Calculated properties

GGA-PBE gives a freestanding sheet of Bi3Sb3Se2STe6 (+4.5% in-plane uniaxial strain perpendicular to the shortest lattice vector, other dimensions fixed) (remark: doubtful) an ionization potential of 5.9 eV.
r²SCAN predicts that a freestanding sheet of cadmium dichloride has an ionization potential of 8.4 eV.
PW91 gives a freestanding sheet of W2SSe3 (remark: doubtful) an ionization potential of 5.1 eV.
r²SCAN predicts that a freestanding sheet of W3S4Se2 (-1.2% equibiaxial in-plane strain) (remark: doubtful) has an ionization potential of 5.4 eV.